{"compound": "4H-silicon carbide", "system": "F on the C site next to Be on the Si site, 4H polytype, charge 0, spin 1/2, on the hexagonal site of Si and the quasi-cubic site of C, about C1 symmetry, nucleus: Si with 4 C at 1.84 to 1.91 Å, 3.12 Å from the atom with the most spin", "method": "r²SCAN on HSE06 geometries", "remark": "this charge is never the stable one; the isotropic part lacks core polarization", "isotropic ²⁹Si hyperfine coupling a [MHz]": -75.6, "axial ²⁹Si hyperfine coupling b (A∥ = a + 2b) [MHz]": -1.30}